DFT results

crystal; space group; method; elastic stiffness constant C11 [GPa]; elastic stiffness constant C12 [GPa]; elastic stiffness constant C44 [GPa]
Cd1 Ni2 Ru1; Fm-3m, #225; SevenNet-l3i5 (machine-learned potential); 162.3; 164.3; 52.95